Within HSE06+D3, NaCN4H3O (Pmma) is found to have a calculated widest band gap in the vicinity of the Fermi level of 6.262 eV and a calculated HOMO-LUMO gap of 6.262 eV.
A neutral K vacancy (6-fold site) in K3NaP2O6F2 (P-3m1) (28-atom cell, from the pure elements) was studied in r²SCAN+D3(BJ), where its defect formation enthalpy ΔH<sub>f</sub> equals 5.86 eV.
Sn2Pt2SSe7 (Cm) was studied in DFT-r2SCAN, where its m<sub>h</sub>* (harmonic average over directions) equals 0.419 m_e.
A neutral N-on-C antisite (NC) (site 2 of 2) in Ta<sub>4</sub>WC<sub>2</sub>N<sub>3</sub> (Cm) (30-atom supercell, elemental reference states) was studied in optPBE-vdW (remark: doubtful: it includes the strain energy of another functional's geometry), where its defect formation enthalpy ΔH<sub>f</sub> equals -1.81 eV.
A neutral O interstitial in Rb2ThCl2I4 (C2/m) (36-atom cell) was studied in DD-PBE0, where its calculated widest band gap in the vicinity of the Fermi level equals 4.748 eV and its calculated HOMO-LUMO gap equals 4.748 eV.
A neutral Ru interstitial in K4RuN6O12 (R-3) (46-atom cell) was studied in DFT-r2SCAN, where its largest displacement magnitude among host-lattice atoms equals 1.929 angstrom.
Within optB86b-vdW, Ni<sub>7</sub>Zn (Fm-3m) is found to have an average DOS within approximately ±0.4 eV of the Fermi level of 1.322 states/eV per atom, a spin polarization near the Fermi level of -43.63 % and a maximum local spin moment of 0.490 Bohr magnetons.
Within DFT-HSE06, Ni<sub>4</sub>BC (I422) is found to have an atomic volume of 8.4 Å³/atom.
Within DFT-HSE06, Sn-site Al (AlSn) (site 3 of 8) in ordered Sn<sub>0.5</sub>Ge<sub>0.4375</sub>Si<sub>0.0625</sub> (P1) (1/16 substitution) (remark: doubtful: it includes the strain energy of another functional's geometry) is found to have a substitution energy E<sub>sub</sub> of 0.02 eV.
Se-site Br (BrSe) (next to 3 Hf) in Hf<sub>2</sub>ZrS<sub>4</sub>Se<sub>2</sub> (P3m1) (1/8 substitution) was studied in DD-r²SCANH (remark: doubtful), where its calculated widest band gap in the vicinity of the Fermi level equals 1.014 eV, its net spin magnetic moment per cell equals 0.500 Bohr magnetons and its maximum local spin moment equals 0.078 Bohr magnetons.
The (010) surface plane of barium azide (P2<sub>1</sub>/m) (6.5 Å thick film) was studied in DFT-r2SCAN, where its electron affinity χ equals 1.04 eV.
The (10-10) surface plane of InAl<sub>2</sub>C (P6<sub>3</sub>/mmc) (8.1 Å thick film) was studied in DFT-HSE06 (remark: doubtful: the k-mesh, or the interpolation on it, may be too coarse), where its WF equals 3.74 eV.
Within PBE0-1/3, a neutral Ar interstitial in RbKSr2I6 (R3) (30-atom cell) is found to have a calculated widest band gap in the vicinity of the Fermi level of 6.388 eV and a calculated HOMO-LUMO gap of 6.388 eV.
Within DFT-r2SCAN, the (110) surface plane of Ti<sub>2</sub>CrZn (P4/mmm) (6.5 Å thick film) is found to have a specific surface energy of 2.31 J/m^2.
Within DFT-PBEsol, a neutral Se vacancy (site 5 of 8) in HgZn7Se8 (Pm) (32-atom cell, from the pure elements) is found to have a defect formation enthalpy ΔH<sub>f</sub> of 2.21 eV.
The (100) surface of FrLiZnPo2 (I-4m2) (6.8 Å film) was studied in HISS, where its calculated E<sub>g</sub> equals 1.58 eV.